DFT results

SnPt<sub>3</sub>Se<sub>8</sub> (#12), Pt<sub>i</sub><sup>×</sup> defect, simulation box of 24 atoms | HSE06 | calculated widest gap near the Fermi level 0.508 eV | calculated gap between filled and empty levels 0.508 eV
In<sub>6</sub>GaBi<sub>2</sub>, (001)-oriented film, about 8 Å thick, orientation given in the ordered crystal's axes, with tin in place of the outermost indium | HSE06 (remark: doubtful) | density of states within about 0.2 eV of the Fermi level 0.496 states/eV per atom